crystal & method & remark & result \\
\hline
F-43m TaRuSb(110) on Fddd Sc2Se3(001) & r2SCAN+rVV10 & - & separation work 1.12 J/m²; shortest interatomic distance across the interface 2.57 angstrom; interfacial dipole shift -0.234 eV \\
CaNb$_2$O$_4$ (100) (Pbcm)/CuAlTe$_2$ (001) (I$\bar{4}$2d) & r2SCAN+rVV10 & - & shortest interatomic distance across the interface 2.64 angstrom; interfacial dipole shift -1.49 eV \\
NaF (100) (Fm$\bar{3}$m)/MoTe$_2$ (0001) (P6$_3$/mmc) & r2SCAN+rVV10 & - & separation work 0.260 J/m²; shortest interatomic distance across the interface 3.31 angstrom; interfacial dipole shift -0.00431 eV \\
1L GaSe on a ZrTe$_2$ electrode & r2SCAN+rVV10 with HSE06 band edges & this method failed a lab check: a barrier's change between two contacts, against spectra & electron Schottky barrier 1.59 eV; hole Schottky barrier 1.40 eV \\